Formula & Symmetry & System & Method & Remark & Result \\
\hline
(010)-oriented InSb$_3$Se$_6$ surface & P2$_1$/m, monoclinic & 6.1 Å slab & DFT-HSE06 & doubtful & electron affinity 4.27 eV \\
ordered Cd$_{0.2}$Zn$_{0.8}$O & I$\bar{4}$, tetragonal & - & DFT-r2SCAN & - & mean electron mass 0.14 electron masses \\
NiAgCu4 & P-3m1 & (11-20) surface, 7.8 Å film & DFT-HSE06 & doubtful & work function 4.14 eV \\
CoNiInSb & P21 & (100) surface, 9.7 Å film & WC & - & density of states within about 0.2 eV of the Fermi level 0.934 states/eV per atom \\